Calculated properties

Compound  Space group  Case  Theory  Remark  Result
MnCo₂Ir₂ZnGa₂  #99  -  PBEsol  -  density of states within about 0.2 eV of the Fermi level 0.634 states/eV per atom; spin polarisation near the Fermi level 50.83 %; largest spin moment on one atom 2.846 μB
C₁₈H₁₀Cl₂As₂O₄  #14  -  r2SCAN+D3(BJ)  -  lowest optical phonon at the zone centre (negative if imaginary) 27.30 cm⁻¹
AlB2N3  Cm  at 3 GPa  rev-vdW-DF2  doubtful  hole mass (harmonic mean over directions) 1.093 m_e
HfNiGa  #189  [0001] axis strained uniaxially by +1%  WC  -  density of states within about 0.2 eV of the Fermi level 0.350 states/eV per atom
C6F4I2  P21/c  +2% biaxial strain in the (001) plane  DD-r2SCANH  -  theoretical smallest direct gap 5.582 eV
In₃AlAs₄  #6  P1 site ordering, fraction of unlike pairs = 42%  LDA  doubtful: it includes the strain energy of another functional's geometry  energy relative to the Cm order -2.477 meV/atom
Mn₂RuSn  #216  AFM ↑↑↓↓  PBEsol  -  magnetic moment 0.00 μB/atom
KAlSnPbO₆  #146  -  r2SCAN  doubtful  hole mass (harmonic mean over directions) 3.580 m_e
Nb8Ru  I4/mmm  -  r2SCAN  -  formation energy -0.13 eV/atom
Pt5Rh3  R-3m  -  MACE-MPA-0 (machine-learned potential)  -  formation energy 0.00 eV/atom
Pb₃CdSe₄  #139  -  TM  -  volume 27.4 Å³/atom
WInCl₆  #216  -  LDA  -  volume 25.1 Å³/atom